crystal  symmetry  case  method  remark  result
underdense amorphous InGaZnO4 of density 5.53 g/cm³  -  In atom (bonded to 5 O; 3.98 Å from the defect) at an O vacancy holding one H (charge -1; as H on metal; the missing O was bonded to 1 In, 1 Ga and 2 Zn; nearest metals Zn at 1.9 Å, Ga at 1.9 Å, In at 2.3 Å, Zn at 2.4 Å and Ga at 3.5 Å)  HSE06 on r2SCAN geometries  such values missed their lab check, which had only other elements; a learned potential made the glass; it may ionize in a larger cell; metals trap two of the electrons, and in HSE06 such forms are almost never as stable as charge +1  ¹¹⁵In nuclear quadrupole coupling constant (C_Q) 143 MHz
Ir(CH2CHCH2)3* → Ir(CH2CHCH2)2(CH2CHCH)* + H* on Ir(211)  -  -  rev-vdW-DF2  this method missed its lab check  activation energy from the adsorbed reactant 0.16 eV; transition-state energy relative to the gas-phase reactant -5.35 eV
Ta2C  P-3m1  Ru on Ta's site  PBEsol on r2SCAN geometries  not checked against measurements  heat of solution of ruthenium (references: bulk Ru and bulk Ta) 1.59 eV
Mg,O-codoped wurtzite GaN with 2.08% of the cation sites occupied by Mg and 2.08% of the anion sites by O  -  zero stress, one Ga47MgN47O SQS supercell, coherent switching path through the planar layered-hexagonal structure  DFT-LDA  not checked against measurements  barrier height for polarization switching 464.7 meV per formula unit; total energy change on polarization reversal with the dopant configuration frozen 0.0 meV per formula unit
bare Si(100) slab with p(2×2) dimer buckling  -  O atom (bonded to C; 4.1 Å above the adsorbate-free surface's top heavy atom) of intact adsorbed Mo(CO)6, 0.85 nm⁻² coverage  r2SCAN on r2SCAN+rVV10 geometries  at best metastable, as a reacted form is lower; less sure, as electrons probably drifted into a level that the hole pulls down  QTAIM charge of O in the presence of the core hole, including the hole's charge -0.68 e; adsorbate's uptake of Bader electrons in response to core ionisation (overstates the charge transfer) 0.33
decomposition of adsorbed CF3C(O)2CHC(CF3)O to adsorbed CHC(CF3)O and adsorbed CF3C(O)O on the Ru(0001) surface  -  -  r2SCAN+rVV10//rev-vdW-DF2  not checked against measurements  reaction energy with each species adsorbed separately -0.66 eV
silanol-terminated SiO2 (α-cristobalite, (101) face) with 4.9 single ≡Si–OH sites per nm²  -  O atom (in C2H6GaO3; bonded to 2 O) of the adsorbed product of the step O-GaMe2* + O3 → O-GaMe(CH2-OOOH)* (earlier: GaMe3 binds at O-H and loses Me as CH4), 0.61 nm⁻² coverage  r2SCAN ΔSCF on r2SCAN+rVV10 geometries  not checked against measurements; the product may have lower forms  initial-state part of the O 1s shift (relative to O bonded to 2 O in gaseous O3) -4.67 eV
Nb7Ru6B8  P6/m  r2SCAN structure  HSE06 + Boltzmann transport with a constant mean free path  not checked against measurements  relative resistivity change in a transverse magnetic field (orbital effect, averaged over three axes, B times mean free path of 100 T nm) 3.1 %; relative resistivity change in a transverse magnetic field (orbital effect, averaged over three axes, B times mean free path of 1000 T nm) 83 %; orbital contribution to the longitudinal magnetoresistance at Bλ = 100 T nm, averaged over x, y and z 1.2 %; orbital contribution to the longitudinal magnetoresistance at Bλ = 1000 T nm, averaged over x, y and z 22 %
polar orthorhombic (Pca21) ZrO2 with Sr on 3.12% of the cation sites and compensating vacancies on 1.56% of the O sites  -  zero stress, single Zr31SrO63 SQS, single domain, axis 1 ∥ long axis, axis 3 ∥ P (fluorite reference)  r2SCAN meta-GGA  not checked against measurements  e33 -1.40 C m⁻²; e31 -1.75 C m⁻²; e32 -1.95 C m⁻²; e15 -0.30 C m⁻²; e24 0.65 C m⁻²
In-Ga-O in the amorphous phase (In:Ga at. ratio 1:2)  -  In atom (bonded to 5 O at 2.06 to 2.34 Å), melt-quench model no. 1, without defects  HSE06 on r2SCAN geometries  such values missed their lab check, which had only other elements; a learned potential made the glass  ¹¹⁵In nuclear quadrupole coupling constant (C_Q) -180 MHz
abstraction reaction WBr5 + SiH3 → WBr4 + SiH3Br in the gas phase  -  -  r2SCAN-D4//ωB97X-D3(BJ)  the same calculation in ωB97M-V missed its lab check on transition metals' reaction enthalpies; strong spin-orbit coupling is left out  ΔH_rxn at 298 K -184.1 kJ/mol
the reaction NC(O)O* → CO2* + N* on Cu(111)  -  -  RPBE//rev-vdW-DF2  -  activation energy from the adsorbed reactant 0.43 eV